orthorhombic ZnNiF4 (space group Cmmm) by r²SCAN+U and HSE06 → wavenumber of the most intense infrared band 335 cm^-1, band strength A of the most intense IR absorption 407 km/mol, infrared intensity sum 1309 km/mol, highest longitudinal-optic (LO) polar mode frequency 535 cm^-1
orthorhombic Ca3Pd2Ga2 (space group Pbcm) by DFT-PBEsol → energy below which phonons contribute half of the electrical resistivity at 77 K 12 meV